{"compound": "In2GaSeS3", "space_group": "P3m1", "system": "sheet, 2 layers", "method": "r²SCAN+D3(BJ)", "remark": "doubtful", "work function [eV]": 3.80}
{"compound": "Hf2Ta2S4TeSe3", "system": "sheet", "method": "DFT (PBE)", "remark": "doubtful", "work function [eV]": 4.94}
{"compound": "TiNbGa2(1 1 0)", "space_group": "Pmmm, No. 47", "system": "6.8 Å film", "method": "DFT (LDA)", "work function [eV]": 4.68}
{"compound": "Ta2C", "system": "(10-10) film, about 11 Å thick", "method": "DFT (PBE)", "work function [eV]": 3.64}